Calculated properties

We ran transition-state theory on optB88-vdW//r2SCAN+rVV10 on the reaction O-H* + MoO2Cl2 → O-MoO2Cl* + HCl at a full inhibitor layer of butylphosphonic acid (bound by BuPO3H2 + OH* → PC4H10O3* + H2O; 3.3 per nm²) on amorphous HfO2 with 6.7 OH/nm² (supercell area 1.19 nm², p_gas = 10 Pa) (remark: not checked against measurements; one patch of a glass that a learned potential made; with estimated vibrations) and found that its log k (base 10, k in s⁻¹) for the surface reaction from the adsorbed state at 400 °C is 6.7.
We ran transition-state theory on rev-vdW-DF2//r2SCAN+rVV10 on the reaction HfCp(NMe2)3 → Hf(C5H5)(NMe2)2* + NMe2* (HfCp(NMe2)3 = (cyclopentadienyl)tris(dimethylamido)hafnium) on a-MoO3 with 4.1 OH/nm² (Mo native oxide model) (supercell area 1.46 nm², p_gas = 10 Pa) (remark: this method missed its lab check on sticking probabilities; a lower path may exist; an electron probably moves on adsorption; one patch of a glass that a learned potential made; the path was followed in a higher electronic state; with estimated vibrations) and found that its log k (base 10, k in s⁻¹) for the surface reaction from the adsorbed state at 250 °C is 7.2.
We ran transition-state theory on rev-vdW-DF2//r2SCAN+rVV10 on the reaction O-H* + MoO2Cl2 → O-MoO2Cl* + HCl at a full inhibitor layer of 1-octanethiol (bound by OctSH + OH* → C8H17S* + H2O; 4.5 per nm²) on amorphous Al2O3 with 7.2 OH per nm² (1.11 nm² cell, gas at 10 Pa) (remark: not checked against measurements; an unconfirmed saddle; one patch of a glass that a learned potential made; the slab has a lower form; with estimated vibrations) and found that its log k (base 10, k in s⁻¹) for the surface reaction from the adsorbed state at 400 °C is -1.0.
We ran transition-state theory on HSE06-D3(BJ)//r2SCAN+rVV10 on the reaction OctPO3H2 → C8H18O3P* + H* (by O-H scission, opening one of the surface's Si-O bonds; OctPO3H2 = octylphosphonic acid) on methylated a-SiO2 representing SiOCH, with surface densities of 2.8 nm⁻² for Si-CH3 and 1.4 nm⁻² for OH (supercell area 2.90 nm², p_gas = 10 Pa) (remark: r2SCAN+rVV10 missed its lab check on sticking probabilities; one patch of a glass that a learned potential made; the slab may have a lower form; with estimated vibrations) and found that its log k (base 10, k in s⁻¹) for the surface reaction from the adsorbed state at 250 °C is -3.4.
We ran transition-state theory on optB88-vdW//r2SCAN+rVV10 on the reaction HfCl4 → HfCl4* (between the inhibitors) at a full inhibitor layer of diethyl disulfide (bound by Et2S2 → 2 C2H5S*; 2.7 per nm²), less one molecule per cell, on bare tungsten(110) (supercell area 1.48 nm², p_gas = 10 Pa) (remark: not checked against measurements; from a constrained structure, not a true saddle; the inhibitors move aside, over an unknown barrier; the top may be a constrained point on the way into the layer; with estimated vibrations) and found that its log k (base 10, k in s⁻¹) for the surface reaction from the adsorbed state at 250 °C is 11.6.
When the reaction Ru(tmm)(CO)3 → Ru(tmm)(CO)2* + CO (Ru(tmm)(CO)3 = tricarbonyl(trimethylenemethane)ruthenium) at a full inhibitor layer of methanesulfonic acid (bound by MeSO3H + NH2* → CH3SO3* + NH3; 3.4 per nm²), less one molecule per cell, on amorphous Si3N4, surface groups: 4.3 NH2/nm² + 4.3 NH/nm² (supercell area 1.16 nm², p_gas = 10 Pa) is calculated with transition-state theory on HSE06-D3(BJ)//r2SCAN+rVV10 (remark: not checked against measurements; an unconfirmed saddle; its edge-sharing tetrahedra may be unusually reactive; one patch of a glass that a learned potential made; the slab has a lower form; with estimated vibrations), the log k (base 10, k in s⁻¹) for the surface reaction from the adsorbed state at 250 °C is -5.3.
We ran transition-state theory on rev-vdW-DF2//r2SCAN+rVV10 on the reaction [CH3O3S]* + HfCp(NMe2)3 → NMe2* + [CH3O3S]Hf(C5H5)(NMe2)2 (HfCp(NMe2)3 = (cyclopentadienyl)tris(dimethylamido)hafnium) at a full inhibitor layer of methanesulfonic acid (bound by MeSO3H → CH3SO3* + ½ H2; 5.4 per nm²) on bare Cu(111) (1.48 nm² cell, gas at 10 Pa) (remark: not checked against measurements; a surface atom is drawn up, over an unknown barrier; an inhibitor lifts off the surface, over an unknown barrier; from a constrained structure, not a true saddle; the reference layer relaxed to a lower form; with estimated vibrations) and found that its log k (base 10, k in s⁻¹) for the surface reaction from the adsorbed state at 250 °C is -3.9.
When the reaction CoCp(CO)2 → CoCp(CO)2* (between the inhibitors; CoCp(CO)2 = dicarbonyl(cyclopentadienyl)cobalt) at a full inhibitor layer of (dimethylamino)trimethylsilane (bound by SiMe3(NMe2) → SiC5H14N* + ½ H2; 1.9 per nm²) on bare ruthenium(0001) (supercell area 1.57 nm², p_gas = 10 Pa) is calculated with transition-state theory on optB88-vdW//r2SCAN+rVV10 (remark: not checked against measurements; from a constrained structure, not a true saddle; the inhibitors move aside, over an unknown barrier; the top may be a constrained point on the way into the layer; with estimated vibrations), the log k (base 10, k in s⁻¹) for the surface reaction from the adsorbed state at 250 °C is 3.1.
When the reaction Hhfac → hfac* + H* (by O-H scission; Hhfac = hexafluoroacetylacetone (enol)) on bare molybdenum(110) (supercell area 1.12 nm², p_gas = 10 Pa) is calculated with transition-state theory on rev-vdW-DF2//r2SCAN+rVV10 (remark: this method missed its lab check on sticking probabilities; a lower path may exist; with estimated vibrations), the log k (base 10, k in s⁻¹) for the surface reaction from the adsorbed state at 250 °C is 6.6.
We ran transition-state theory on optB88-vdW//r2SCAN+rVV10 on the reaction HfCp2Me2 → Hf(C5H5)2Me* + Me* (HfCp2Me2 = bis(cyclopentadienyl)dimethylhafnium) on hydroxylated ZrO2(-111) in the monoclinic phase, with 4.5 bridging OH/nm² (supercell area 1.33 nm², p_gas = 10 Pa) (remark: r2SCAN+rVV10 missed its lab check on sticking probabilities; a lower path may exist; includes a rearrangement of the surface; with estimated vibrations) and found that its log k (base 10, k in s⁻¹) for the surface reaction from the adsorbed state at 250 °C is 6.6.